Simulation summary

We ran RPBE on the Co–vacancy pair (V_Ni–Co_Ni) in Ni (lowest-energy state along the hop path) (remark: a rival form or path lies close; this method missed its lab check) and found that its one third of the trace of the isotropic elastic dipole tensor, Tr(P)/3 (positive if the defect expands the lattice) is -4.4 eV.
We ran r2SCAN on Sb on Zn's site in ZnTe (space group F-43m) (in its lowest form at each charge) (remark: not checked against measurements) and found that its diagonal component of the isotropic elastic dipole tensor, P11 = P22 = P33 (charge state +1, EF at VBM, positive for lattice expansion) is 9.2 eV.
We ran r2SCAN on the F interstitial in CdTe (lowest-energy state along the hop path) (remark: not checked against measurements) and found that its diagonal component of the isotropic elastic dipole tensor, P11 = P22 = P33 (charge state -1, EF at VBM, positive for lattice expansion) is -0.5 eV.